{"formula": "Hf2ZrNbO8", "sg": "Pmm2", "case": "+0.8% (001) biaxial strain", "xc": "PBEsol", "strain energy [meV per atom]": 2.375, "average in-plane stress (σ_xx + σ_yy)/2 (tensile > 0) [GPa]": 4.710}
{"formula": "ordered In0.5Ga1.5O3", "sg": "Cm", "case": "[010] axis strained uniaxially by +0.75%", "xc": "GFN1-xTB (tight binding)", "strain energy [meV per atom]": 0.392, "longitudinal stress in uniaxial tension (+) or compression (−) [GPa]": 1.397}
{"formula": "ordered Hf0.25Zr0.25Ti0.5O2", "sg": "C222", "case": "-1.5% (001) biaxial strain", "xc": "PET-OMat-S (machine-learned potential)", "strain energy [meV per atom]": 3.549, "average in-plane stress (σ_xx + σ_yy)/2 (tensile > 0) [GPa]": -2.915}
{"formula": "Fe4CoPtNi4", "sg": "Pm", "case": "+3% biaxial strain in the (001) plane", "xc": "PBE", "remark": "doubtful", "strain energy [meV per atom]": 23.01}